At the HSE06 on r²SCAN geometries level, a primary knock-on nitrogen atom in boron nitride (hexagonal BN structure, bonded to 3 B, 192-atom cell at 0 K, at r2SCAN+rVV10's lattice, kicked about 3° off [-1010], 3° from pointing at a bonded neighbour, on a line that passes 0.1 Å from the B atom 1.4 Å ahead, one trajectory after a recoil of 88.7 eV) (remark: not checked against measurements) shows an energy stored in the relaxed damage of 11.18 eV.